DFT results

Stillinger-Weber (force field) run on Cd3Zn2Se2Te3 (Imm2) (remark: without LO-TO splitting) finished: highest zone-center phonon = 305 cm⁻¹
DD-RSH-CAM run on RbLiGeF6 (P312) finished: calculated band gap = 13.97 eV